DFT results

We ran DD-PBE0 + transition-state theory with r2SCAN prefactors on hydrogen interstitial (H_i) in a-In-Ga-Zn-O with In:Ga:Zn = 2:2:1 (mean over samples) (remark: a learned potential made the glass; the activation energy is too high, to judge by measurements) and found that its activation energy of the defect's diffusivity at charge +1, 100 to 400 °C is 1.29 eV.
When an O vacancy in amorphous InGaZnO4 (168-atom sample no. 6) is calculated with DD-PBE0 + transition-state theory with r2SCAN prefactors (remark: a learned potential made the glass; not checked against measurements), the activation energy of the defect's diffusivity at charge +2, 100 to 400 °C is 1.38 eV and the common logarithm of the pre-exponential diffusion constant D₀ in cm² s⁻¹, charge state +2, 100 to 400 °C is -1.4.
When O-vacancy defect in a-In-Ga-Zn-O of metal composition In:Ga:Zn = 5:1:3 (atomic) (realization no. 1 of the 168-atom cell) is calculated with HSE06 (relaxed in HSE06) + transition-state theory with r2SCAN prefactors (remark: a learned potential made the glass; not checked against measurements; a lower path may be missing), the activation energy of the defect's diffusivity at charge +2, 100 to 400 °C is 1.19 eV and the common logarithm of the pre-exponential diffusion constant D₀ in cm² s⁻¹, charge state +2, 100 to 400 °C is -2.9.
We ran HSE06 (relaxed in HSE06) + transition-state theory with r2SCAN prefactors on hydrogen interstitial (H_i) in a-In-Ga-Zn-O with In:Ga:Zn = 1:1:4 (realization no. 6 of the 156-atom cell) (remark: a learned potential made the glass; the activation energy is too high, to judge by measurements) and found that its activation energy of the defect's diffusivity at charge +1, 100 to 400 °C is 1.21 eV and its common logarithm of the pre-exponential diffusion constant D₀ in cm² s⁻¹, charge state +1, 100 to 400 °C is -0.8.
When interstitial hydrogen in amorphous indium zinc oxide (In:Zn = 5:1) (realization no. 5 of the 174-atom cell) is calculated with r2SCAN + transition-state theory (remark: a learned potential made the glass; the activation energy is too high, to judge by measurements), the activation energy of the defect's diffusivity at charge +1, 100 to 400 °C is 1.35 eV and the common logarithm of the pre-exponential diffusion constant D₀ in cm² s⁻¹, charge state +1, 100 to 400 °C is -0.4.
When missing oxygen atom in amorphous In-Zn oxide with an In-to-Zn atomic ratio of 1:2 (realization no. 7 of the 156-atom cell) is calculated with DD-PBE0 + transition-state theory with r2SCAN prefactors (remark: a learned potential made the glass; not checked against measurements; the highest saddle's energy is only estimated), the activation energy of the defect's diffusivity at charge +2, 100 to 400 °C is 1.15 eV and the common logarithm of the pre-exponential diffusion constant D₀ in cm² s⁻¹, charge state +2, 100 to 400 °C is -1.5.
We ran DD-PBE0 + transition-state theory with r2SCAN prefactors on hydrogen interstitial (H_i) in a-In-Ga-Zn-O with In:Ga:Zn = 1:3:6 (mean over samples) (remark: a learned potential made the glass; the activation energy is too high, to judge by measurements) and found that its activation energy of the defect's diffusivity at charge +1, 100 to 400 °C is 1.16 eV.
We ran HISS + transition-state theory with r2SCAN prefactors on O-vacancy defect in a-In-Ga-Zn-O of metal composition In:Ga:Zn = 1:3:2 (atomic) (realization no. 4 of the 168-atom cell) (remark: a learned potential made the glass; not checked against measurements; corrected for the glass's own relaxation) and found that its activation energy of the defect's diffusivity at charge +2, 100 to 400 °C is 1.93 eV and its common logarithm of the pre-exponential diffusion constant D₀ in cm² s⁻¹, charge state +2, 100 to 400 °C is -0.6.
We ran DD-PBE0 + transition-state theory with r2SCAN prefactors on an O vacancy in amorphous In-Ga-Zn oxide (In:Ga:Zn = 3:2:1) (174-atom sample no. 1) (remark: a learned potential made the glass; not checked against measurements; the highest saddle's energy is only estimated) and found that its activation energy of the defect's diffusivity at charge +2, 100 to 400 °C is 1.54 eV and its common logarithm of the pre-exponential diffusion constant D₀ in cm² s⁻¹, charge state +2, 100 to 400 °C is -0.2.
When missing oxygen atom in amorphous Ga-Zn oxide with an Ga-to-Zn atomic ratio of 2:1 (realization no. 2 of the 168-atom cell) is calculated with HSE06 + transition-state theory with r2SCAN prefactors (remark: a learned potential made the glass; not checked against measurements), the activation energy of the defect's diffusivity at charge +2, 100 to 400 °C is 1.63 eV and the common logarithm of the pre-exponential diffusion constant D₀ in cm² s⁻¹, charge state +2, 100 to 400 °C is 0.0.
When missing oxygen atom in amorphous In-Ga oxide with an In-to-Ga atomic ratio of 3:1 (realization no. 6 of the 180-atom cell) is calculated with HSE06 + transition-state theory with r2SCAN prefactors (remark: a learned potential made the glass; not checked against measurements; corrected for the glass's own relaxation), the activation energy of the defect's diffusivity at charge +2, 100 to 400 °C is 1.29 eV and the common logarithm of the pre-exponential diffusion constant D₀ in cm² s⁻¹, charge state +2, 100 to 400 °C is -0.7.
When missing oxygen atom in amorphous Ga-Zn oxide with an Ga-to-Zn atomic ratio of 1:5 (mean over samples) is calculated with DD-PBE0 + transition-state theory with r2SCAN prefactors (remark: a learned potential made the glass; not checked against measurements), the activation energy of the defect's diffusivity at charge +2, 100 to 400 °C is 1.53 eV.
We ran HISS + transition-state theory with r2SCAN prefactors on an O vacancy in amorphous In-Ga oxide (In:Ga = 1:1) (180-atom sample no. 3) (remark: a learned potential made the glass; not checked against measurements; the highest saddle's energy is only estimated; corrected for the glass's own relaxation) and found that its activation energy of the defect's diffusivity at charge +2, 100 to 400 °C is 1.72 eV and its common logarithm of the pre-exponential diffusion constant D₀ in cm² s⁻¹, charge state +2, 100 to 400 °C is -1.2.
When missing oxygen atom in amorphous In-Zn oxide with an In-to-Zn atomic ratio of 1:1 (realization no. 6 of the 162-atom cell) is calculated with HSE06 (relaxed in HSE06) + transition-state theory with r2SCAN prefactors (remark: a learned potential made the glass; not checked against measurements), the activation energy of the defect's diffusivity at charge +2, 100 to 400 °C is 1.22 eV and the common logarithm of the pre-exponential diffusion constant D₀ in cm² s⁻¹, charge state +2, 100 to 400 °C is -2.3.
When an O vacancy in amorphous In-Ga-Zn oxide (In:Ga:Zn = 4:1:1) (174-atom sample no. 4) is calculated with HSE06 (relaxed in HSE06) + transition-state theory with r2SCAN prefactors (remark: a learned potential made the glass; not checked against measurements; corrected for the glass's own relaxation), the activation energy of the defect's diffusivity at charge +2, 100 to 400 °C is 1.57 eV and the common logarithm of the pre-exponential diffusion constant D₀ in cm² s⁻¹, charge state +2, 100 to 400 °C is -0.2.
When V_O in a-In2O3 (realization no. 4 of the 180-atom cell) is calculated with HSE06 (relaxed in HSE06) + transition-state theory with r2SCAN prefactors (remark: a learned potential made the glass; not checked against measurements), the activation energy of the defect's diffusivity at charge +2, 100 to 400 °C is 1.13 eV and the common logarithm of the pre-exponential diffusion constant D₀ in cm² s⁻¹, charge state +2, 100 to 400 °C is -1.3.
We ran r2SCAN + transition-state theory on interstitial H in amorphous In-Ga-Zn oxide (In:Ga:Zn = 2:1:2) (161-atom sample no. 1) (remark: a learned potential made the glass; the activation energy is too high, to judge by measurements) and found that its activation energy of the defect's diffusivity at charge +1, 100 to 400 °C is 1.17 eV and its common logarithm of the pre-exponential diffusion constant D₀ in cm² s⁻¹, charge state +1, 100 to 400 °C is -0.5.
When interstitial H in amorphous In-Ga-Zn oxide (In:Ga:Zn = 1:4:1) (174-atom sample no. 3) is calculated with r2SCAN + transition-state theory (remark: a learned potential made the glass; the activation energy is too high, to judge by measurements), the activation energy of the defect's diffusivity at charge +1, 100 to 400 °C is 1.33 eV and the common logarithm of the pre-exponential diffusion constant D₀ in cm² s⁻¹, charge state +1, 100 to 400 °C is -1.7.
When O-vacancy defect in a-In-Ga-Zn-O of metal composition In:Ga:Zn = 2:3:1 (atomic) (realization no. 6 of the 174-atom cell) is calculated with HSE06 + transition-state theory with r2SCAN prefactors (remark: a learned potential made the glass; not checked against measurements; a lower path may be missing), the activation energy of the defect's diffusivity at charge +2, 100 to 400 °C is 1.74 eV and the common logarithm of the pre-exponential diffusion constant D₀ in cm² s⁻¹, charge state +2, 100 to 400 °C is -1.4.
We ran HSE06 + transition-state theory with r2SCAN prefactors on V_O in a-Ga2O3 (realization no. 2 of the 180-atom cell) (remark: a learned potential made the glass; not checked against measurements) and found that its activation energy of the defect's diffusivity at charge +2, 100 to 400 °C is 1.81 eV and its common logarithm of the pre-exponential diffusion constant D₀ in cm² s⁻¹, charge state +2, 100 to 400 °C is -1.6.
When missing oxygen atom in amorphous In-Zn oxide with an In-to-Zn atomic ratio of 2:1 (realization no. 3 of the 168-atom cell) is calculated with HSE06 (relaxed in HSE06) + transition-state theory with r2SCAN prefactors (remark: a learned potential made the glass; not checked against measurements; corrected for the glass's own relaxation; a lower path may be missing), the activation energy of the defect's diffusivity at charge +2, 100 to 400 °C is 1.15 eV and the common logarithm of the pre-exponential diffusion constant D₀ in cm² s⁻¹, charge state +2, 100 to 400 °C is -0.5.
We ran HSE06 + transition-state theory with r2SCAN prefactors on an O vacancy in amorphous In-Ga oxide (In:Ga = 1:2) (180-atom sample no. 7) (remark: a learned potential made the glass; not checked against measurements) and found that its activation energy of the defect's diffusivity at charge +2, 100 to 400 °C is 1.96 eV and its common logarithm of the pre-exponential diffusion constant D₀ in cm² s⁻¹, charge state +2, 100 to 400 °C is -1.1.
When interstitial hydrogen in amorphous indium gallium oxide (In:Ga = 1:5) (realization no. 6 of the 180-atom cell) is calculated with HISS + transition-state theory with r2SCAN prefactors (remark: a learned potential made the glass; the activation energy is too high, to judge by measurements), the activation energy of the defect's diffusivity at charge +1, 100 to 400 °C is 1.56 eV and the common logarithm of the pre-exponential diffusion constant D₀ in cm² s⁻¹, charge state +1, 100 to 400 °C is -0.9.
We ran HSE06 + transition-state theory with r2SCAN prefactors on hydrogen interstitial (H_i) in a-In-Ga-Zn-O with In:Ga:Zn = 2:1:3 (realization no. 7 of the 162-atom cell) (remark: a learned potential made the glass; the activation energy is too high, to judge by measurements) and found that its activation energy of the defect's diffusivity at charge +1, 100 to 400 °C is 1.24 eV and its common logarithm of the pre-exponential diffusion constant D₀ in cm² s⁻¹, charge state +1, 100 to 400 °C is -1.4.